TaRh2Al in P4/mmm, -3% uniaxial strain along [110]; DFT-PBEsol; density of states within about 0.2 eV of the Fermi level: 0.487 states/eV per atom; mean Fermi velocity: 6.120 10⁵ m/s; energy relative to the unstrained cell: 9.618 meV/atom; uniaxial stress, positive in tension: -7.070 GPa
BiO2 in I41/amd; DFT-PBEsol; density of states within about 0.2 eV of the Fermi level: 0.269 states/eV per atom
Ge2Hf3Ni3Si in P-62m, +3.6% biaxial strain in the (10-10) plane, other dimensions held; vdW-DF-cx; density of states within about 0.2 eV of the Fermi level: 0.536 states/eV per atom
PdNb2S6 in C2/m, at 0.5 GPa; optB88-vdW; density of states within about 0.2 eV of the Fermi level: 0.170 states/eV per atom
IrMn2Al3 in P4/mmm; DFT (LDA); density of states within about 0.2 eV of the Fermi level: 0.708 states/eV per atom; spin polarisation near the Fermi level: -76.50 %; largest spin moment on one atom: 1.648 μB
1T-PdSe2 in P-3m1, +3.6% shear strain between [0001] and [1-100]; DFT (LDA); density of states within about 0.2 eV of the Fermi level: 0.406 states/eV per atom; mean Fermi velocity: 5.886 10⁵ m/s; energy relative to the unstrained cell: 2.216 meV/atom; shear stress: 1.197 GPa
ScC2 in C2/m; DFT-PBEsol; density of states within about 0.2 eV of the Fermi level: 0.108 states/eV per atom
GaSe in P63/mmc; DFT (LDA); density of states within about 0.2 eV of the Fermi level: 0.401 states/eV per atom; mean Fermi velocity: 6.677 10⁵ m/s
CrB-type ScSi in Cmcm, +3% biaxial strain in the (100) plane; WC; density of states within about 0.2 eV of the Fermi level: 0.593 states/eV per atom; mean Fermi velocity: 3.931 10⁵ m/s; energy relative to the unstrained cell: 20.92 meV/atom; mean in-plane stress, positive in tension: 5.797 GPa
Hf2CoCu3Al2 in P3m1; r2SCAN+rVV10; density of states within about 0.2 eV of the Fermi level: 0.481 states/eV per atom
CoNiSi2Zr2 in C2/m, +0.75% uniaxial strain along [100]; optB86b-vdW; density of states within about 0.2 eV of the Fermi level: 0.621 states/eV per atom
Ge2Pb2Si in Cm, +2% uniaxial strain along [100]; MVS (remark: doubtful: the k-mesh, or the interpolation on it, may be too coarse); density of states within about 0.2 eV of the Fermi level: 0.138 states/eV per atom
CoRe3 in P63/mmc, on the lattice of Mn3Co; rMS-RPBEl; density of states within about 0.2 eV of the Fermi level: 0.655 states/eV per atom
Cl6Rb2ScTl in P4/mmm, on the lattice of Cs2TlScCl6; DFT-r2SCAN; density of states within about 0.2 eV of the Fermi level: 0.163 states/eV per atom
Al5CuRh4 in P4/mmm; SOGGA11; density of states within about 0.2 eV of the Fermi level: 0.261 states/eV per atom; shear modulus (Hill average): 86.28 GPa; Young's modulus (Hill average): 221.0 GPa; elastic constant C11: 283.1 GPa; elastic constant C12: 114.2 GPa; elastic constant C13: 120.6 GPa
Au3Mn2 in I4/mmm, +2% biaxial strain in the (001) plane; rSCAN; density of states within about 0.2 eV of the Fermi level: 0.358 states/eV per atom; spin polarisation near the Fermi level: -20.10 %; largest spin moment on one atom: 4.150 μB
CoTaTi in Fmmm, +4.5% biaxial strain in the (010) plane; DFT-PBEsol; density of states within about 0.2 eV of the Fermi level: 1.177 states/eV per atom; energy relative to the unstrained cell: 42.87 meV/atom; mean in-plane stress, positive in tension: 10.19 GPa
Co3MnPd in Imm2; v2-sregTM; density of states within about 0.2 eV of the Fermi level: 1.194 states/eV per atom; spin polarisation near the Fermi level: -15.31 %; largest spin moment on one atom: 1.788 μB
Al3CoRh2 in Cmmm; DFT-r2SCAN; density of states within about 0.2 eV of the Fermi level: 0.323 states/eV per atom
BaAg2ZnSn in Imm2; mBEEF; density of states within about 0.2 eV of the Fermi level: 0.331 states/eV per atom
AsC2Nb4Zn in P-6m2; DFT (LDA); density of states within about 0.2 eV of the Fermi level: 0.355 states/eV per atom
kotulskite (PdTe) in P63/mmc; DFT-r2SCAN; density of states within about 0.2 eV of the Fermi level: 0.504 states/eV per atom; mean Fermi velocity: 5.909 10⁵ m/s; shear modulus (Hill average): 19.61 GPa; Young's modulus (Hill average): 55.39 GPa; elastic constant C11: 137.6 GPa; elastic constant C12: 105.2 GPa
Ge9Pb in I-4m2, +1% biaxial strain in the (100) plane, other dimensions held; optPBE-vdW; density of states within about 0.2 eV of the Fermi level: 0.096 states/eV per atom
B2GaNSb2 in P3m1; DFT-PBEsol; density of states within about 0.2 eV of the Fermi level: 0.087 states/eV per atom; shear modulus (Hill average): 67.85 GPa; Young's modulus (Hill average): 167.0 GPa; elastic constant C11: 204.0 GPa; elastic constant C12: 61.71 GPa; elastic constant C13: 38.48 GPa